DFT results

reaction intermediate of AlH(CH3)2 + BH3 → AlH2(CH3) + BH2CH3 (ligand exchange, gas phase), singlet state, old and new bonds both present; ωB97X-D3(BJ); Al-C distance (bond that the reaction breaks): 2.16 Å; Al-C Mayer bond order (bond that the reaction breaks): 0.42; B-H distance (bond that the reaction breaks): 1.29 Å; B-H Mayer bond order (bond that the reaction breaks): 0.51; Al-H distance (bond that the reaction forms): 1.73 Å; Al-H Mayer bond order (bond that the reaction forms): 0.44
reactant complex of the gas-phase ligand exchange WH2Cp2 + Al(CH3)3 → WH2(CH3)Cp + Al(CH3)2Cp, spin multiplicity 1; ωB97X-D3(BJ); Al-C distance (bond that the reaction forms): 2.96 Å; Al-C Mayer bond order (bond that the reaction forms): 0.00
transition state of the gas-phase ligand exchange RuCp2 + AlH3 → RuHCp + AlH2Cp, S = 0 pathway, step 1 of 2; ωB97X-D3(BJ); Al-C distance (bond that the reaction forms): 2.28 Å; Al-C Mayer bond order (bond that the reaction forms): 0.45
the transition state of the gas-phase reaction Al(CH3)3 + SiH(OSiH3)3 → AlH(CH3)2 + Si(CH3)(OSiH3)3, singlet path; second reactant: a molecular model of a hydride; surface modeled: silica; ωB97X-D3(BJ); Al-C distance (breaking bond): 2.14 Å; Al-C Mayer bond order (breaking bond): 0.52; Si-H distance (breaking bond): 1.68 Å; Si-H Mayer bond order (breaking bond): 0.42; Al-H distance (forming bond): 1.65 Å; Al-H Mayer bond order (forming bond): 0.47